We ran optPBE-vdW on SrAgLiGe$_{2}$ [I$\bar{4}$m2, No. 119] and found that its formation energy is -0.45 eV per atom.
We ran revTPSS on Sc$_{3}$HfN$_{4}$ [Cmmm, No. 65] and found that its formation energy is -2.04 eV per atom.
We ran r2SCAN on Sr$_{3}$Lu$_{4}$O$_{9}$ [R3, No. 146] and found that its formation energy is -3.51 eV per atom.
When BaAuO$_{2}$ [P6$_{3}$/mmc, No. 194] is calculated with r2SCAN, the formation energy is -1.48 eV per atom.
When KTl2TaO4 [Cm] is calculated with N12, the formation energy is -1.81 eV per atom.
When Ba4Zr3PbO12 [Im-3m] is calculated with WC, the formation energy is -2.99 eV per atom.
When Ti$_{3}$VRh$_{2}$Pt$_{2}$ [Fmmm, No. 69] is calculated with r2SCAN (remark: not the ground state; doubtful), the formation energy is -0.78 eV per atom.
When AgInTeSe [I212121] is calculated with r2SCAN, the formation energy is -0.44 eV per atom.
We ran PBEsol on RbKAuP [P2$_{1}$/m, No. 11] and found that its formation energy is -0.46 eV per atom.
When TaIn3 [I4/mmm] is calculated with HSE06, the formation energy is 0.17 eV per atom.
We ran vdW-DF2 on Hf3RuZn2 [P4/mmm] and found that its formation energy is -0.38 eV per atom.
When In$_{5}$AlN$_{6}$ [Cmmm, No. 65] is calculated with PBEsol, the formation energy is 0.01 eV per atom.
When Hf$_{2}$Zr$_{8}$CuAu [I4/mmm, No. 139] is calculated with r2SCAN, the formation energy is -0.10 eV per atom.
We ran PBEsol on Cs2SrMnI2Br4 [I4/mmm] and found that its formation energy is -1.61 eV per atom.
When WIrCu [P4/nmm] is calculated with rSCAN (remark: doubtful: it includes the strain energy of another functional's geometry), the formation energy is -0.02 eV per atom.
We ran PBEsol on BaCaCdSb$_{2}$ [Cmc2$_{1}$, No. 36] and found that its formation energy is -0.90 eV per atom.
We ran HSE06 on Hf4CN3 [Pm-3m] and found that its formation energy is -1.64 eV per atom.
When Cs2PtP2 [Cmcm] is calculated with LDA, the formation energy is -0.60 eV per atom.
When In$_{3}$P$_{2}$Sb [Cm, No. 8] is calculated with PBEsol, the formation energy is -0.11 eV per atom.
When TaRh [P4/mmm] is calculated with BEEF-vdW, the formation energy is -0.45 eV per atom.
When Na$_{2}$HOCl [P4mm, No. 99] is calculated with optB88-vdW, the formation energy is -1.78 eV per atom.
We ran MACE-MPA-0 (machine-learned potential) on BaSrGe2O6 [Fm-3m] and found that its formation energy is -2.26 eV per atom.
When ScCdAu$_{4}$ [F$\bar{4}$3m, No. 216] is calculated with MACE-MPA-0 (machine-learned potential), the formation energy is -0.29 eV per atom.
We ran HSE06 on BaSr$_{3}$Pt$_{2}$I$_{2}$ [Pm, No. 6] and found that its formation energy is -1.21 eV per atom.